Simulation summary

compound & symmetry & case & functional & mean atomic volume [Å³ per atom] \\
\hline
tetragonal Sr$_{2}$SnO$_{4}$ & I4/mmm & 15 GPa & DFT (r2SCAN) & 14 \\
WPd7 & I4/mmm & at 4.5 GPa & DFT (r2SCAN) & 15 \\
Ni7AgCuSn3 & Imm2 & - & MACE-MPA-0 (machine-learned potential) & 14 \\
CaCePd2As2 & Pmma & uniaxial strain ∥ [001]: -0.8% & DFT (PBEsol) & 20 \\